formula; case; theory; remark; result
Nb diffusion in Cu (bulk); -; RPBE; the same calculation in r2SCAN missed its lab check; "relative energy of substitutional Nb, referenced to the most stable Nb state there 0.00 eV; substitutional niobium–copper vacancy pair energy relative to the most stable niobium state there 0.96 eV"
diffusion of Nb along the coincidence interface between Ir(111) and Ti-terminated TiN(111); matched at 16:13 surface cells, rotated by 13.9°, TiN strained by 0.8% and 0.8%; r²SCAN; "this method missed its lab check; an idealized interface"; relative energy of substitutional Nb, referenced to the most stable Nb state there 0.00 eV